compound & case & theory & remark & result \\
\hline
gaseous CuCl(NCMe) & name: (acetonitrile)chlorocopper & ωB97M-V//ωB97X-D3(BJ) & not checked against measurements & anion VDE (rearranged anion structure) 2.56 eV \\
gaseous Cu(acac)(NCMe) & name: (acetonitrile)(acetylacetonato)copper & B2GP-PLYP-D3(BJ)//ωB97X-D3(BJ) & not checked against measurements & anion VDE (rearranged anion structure) 1.79 eV \\
gaseous Mo(PH3) & name: (phosphine)molybdenum & CCSD(T)//ωB97X-D3(BJ) & not checked against measurements & vertical detachment energy (VDE) of the anion as a loosely bound fragment complex 0.78 eV \\